With G0W0 from r²SCAN, we obtain for ZrInI3 (P-31m, no. 162) an electrons' onset of fast impact ionisation by G0W0 of 2.6 eV, a holes' onset of fast impact ionisation by G0W0 of 4.3 eV, a lifetime of electrons 15 eV above the conduction bottom by G0W0 of 0.49 fs and a calculated band gap by G0W0, as the ionisation rates use it of 1.36 eV.

Calculations on HfI2 (P63/mmc, no. 194) with G0W0 from r²SCAN yield an electrons' onset of fast impact ionisation by G0W0 of 2.8 eV, a calculated band gap by G0W0, as the ionisation rates use it of 0.75 eV, a holes' onset of fast impact ionisation by G0W0 of 4.9 eV and a lifetime of electrons 15 eV above the conduction bottom by G0W0 of 0.50 fs.

Calculations on Hf(CN2)2 (Pbcn) with G0W0 from r²SCAN yield an electrons' onset of fast impact ionisation by G0W0 of 7.6 eV, a calculated band gap by G0W0, as the ionisation rates use it of 4.65 eV and a lifetime of electrons 15 eV above the conduction bottom by G0W0 of 1.22 fs.

Calculations on Bi2HfO4S (P21/c) with G0W0 from r²SCAN yield an electrons' onset of fast impact ionisation by G0W0 of 8.7 eV, a calculated band gap by G0W0, as the ionisation rates use it of 2.13 eV, a holes' onset of fast impact ionisation by G0W0 of 5.7 eV and a lifetime of electrons 15 eV above the conduction bottom by G0W0 of 0.87 fs.

With G0W0 from r²SCAN, we obtain for Sr2PbTiO6 (P21/c) an electrons' onset of fast impact ionisation by G0W0 of 9.2 eV, a holes' onset of fast impact ionisation by G0W0 of 4.1 eV, a lifetime of electrons 15 eV above the conduction bottom by G0W0 of 1.24 fs and a calculated band gap by G0W0, as the ionisation rates use it of 2.47 eV.

Calculations on orthorhombic Sr2Si (Pnma) with G0W0 from r²SCAN yield an electrons' onset of fast impact ionisation by G0W0 of 2.9 eV, a calculated band gap by G0W0, as the ionisation rates use it of 0.93 eV and a lifetime of electrons 15 eV above the conduction bottom by G0W0 of 0.27 fs.

Calculations on Ba3GeO4 (Pmn21) with G0W0 from r²SCAN yield an electrons' onset of fast impact ionisation by G0W0 of 8.7 eV, a calculated band gap by G0W0, as the ionisation rates use it of 4.21 eV, a holes' onset of fast impact ionisation by G0W0 of 6.9 eV and a lifetime of electrons 15 eV above the conduction bottom by G0W0 of 0.84 fs.

With G0W0 from r²SCAN, we obtain for AgLi2PO4 (Pmn21, no. 31) an electrons' onset of fast impact ionisation by G0W0 of 12.6 eV, a calculated band gap by G0W0, as the ionisation rates use it of 5.05 eV, a holes' onset of fast impact ionisation by G0W0 of 19.7 eV and a lifetime of electrons 15 eV above the conduction bottom by G0W0 of 3.13 fs.

Calculations on LiSrYH4F2 (I4mm) with G0W0 from r²SCAN yield an electrons' onset of fast impact ionisation by G0W0 of 8.8 eV, a calculated band gap by G0W0, as the ionisation rates use it of 3.57 eV, a holes' onset of fast impact ionisation by G0W0 of 16.4 eV and a lifetime of electrons 15 eV above the conduction bottom by G0W0 of 1.04 fs.